Simulation summary

Compound & Symmetry & System & experimental value & Theory & Result \\
\hline
CaScGeSi & Pmmn & - & - & DFT (PBE) & net magnetic moment 0.00 μB per atom \\
VNiSi & Pnma & - & - & r2SCAN meta-GGA & bulk modulus 170 GPa \\
RbCuZrS3 & Cmcm & - & - & r2SCAN meta-GGA & energy to give off solid S 1.93 eV per atom; mass that the first step gives off as S 6.4 % \\
CuC4N3 & C2/c & - & - & r²SCAN+rVV10 & lowest optical vibration at Γ -76 cm⁻¹; highest vibration at Γ, with the longitudinal shift 2294 cm⁻¹ \\
BaTa2O6 & Fm-3m & - & BaTa2O6 (hexagonal, P6/mmm): density = 7.65 g/cm³ (experimental density) & r2SCAN meta-GGA & density 7.78 g/cm³; energy above competing phases 76 meV/atom; cohesive energy 7.06 eV/atom \\
KGeH3 & P21/m & - & - & HSE06 hybrid DFT & calculated band gap 3.11 eV \\
MgMnFeF6 & C2/m & element: Mn & - & r²SCAN+U+V (U and V by linear response) & band gap by r2SCAN+U+V 4.36 eV \\
LiAs2F7 & Imm2 & - & - & r²SCAN+rVV10 & formation energy -2.40 eV per atom \\